First-principles data

[r2SCAN+rVV10] pristine am-InGaZnO₄ surface, surface In atom (bonded to 4 O, and to N of the adsorbate; 1.1 Å below the adsorbate-free surface's top heavy atom) beside intact adsorbed Sn(NMe2)4, coverage = 0.86/nm2 (remark: one small patch, and a learned potential made the glass): length of the shortest indium–oxygen bond = 2.00 angstrom, maximum In–O bond length = 2.33 angstrom, r(In_surf–N_ads) = 2.20 angstrom
[r2SCAN+rVV10] clean bixbyite In₂O₃(111) surface, surface In atom (bonded to 4 O, and to Cl of the adsorbate; 0.9 Å below the adsorbate-free surface's top heavy atom; one of 2 alike) beside the adsorbed product of the step MoO2Cl2 → MoO2Cl* + Cl*, coverage = 0.56/nm2 (remark: the product may have lower forms): length of the shortest indium–oxygen bond = 2.08 angstrom, maximum In–O bond length = 2.11 angstrom, r(In_surf–Cl_ads) = 2.70 angstrom